Computed values

r²SCAN+rVV10 with HSE06 band edges gives SrAg5(10-10)/SnS(100) (remark: this method failed a lab check: a barrier's change between two metals on one substrate) an electron injection barrier of 0.09 eV.
r²SCAN+rVV10 with HSE06 band edges gives Pm-3m Cu3Au(110) on P-4m2 InGaSb2(100) [zincblende (110)] (remark: this method failed a lab check: a barrier's change between two metals on one substrate) an electron injection barrier of -0.13 eV and a hole injection barrier of 0.22 eV.
r²SCAN+rVV10 with HSE06 band edges gives I41md TaAs(001) on P212121 As2O5(100) (remark: this method failed a lab check: a barrier's change between two metals on one substrate) an electron injection barrier of 0.13 eV.
r²SCAN+rVV10 with HSE06 band edges predicts that Ni3C(01-12)/SnS(100) (remark: this method failed a lab check: a barrier's change between two metals on one substrate) has an electron injection barrier of 0.24 eV.